DFT results

formula & case & functional & remark & ²H NMR quadrupolar coupling parameter C_Q [MHz] & asymmetry ηQ of the quadrupole coupling tensor \\
\hline
low-density non-crystalline InGaZnO4 (mass density 5.24 g/cm³) & H atom (of a hydroxyl; nearest O at 0.977 and 1.99 Å; its O has Zn at 2.03 Å (which has 5 O), In at 2.14 Å (3 O)) at interstitial H (charge -1; as a hydroxyl; nearest metals Zn at 2.5 Å, Ga at 2.5 Å, In at 2.6 Å, In at 2.7 Å and Zn at 3.0 Å) & LAK on r2SCAN geometries & such values missed their lab check, which had only other elements; a learned potential made the glass; metals trap two of the electrons, and in HSE06 such forms are almost never as stable as charge +1; includes a lasting rearrangement of the glass & 0.259 & 0.01 \\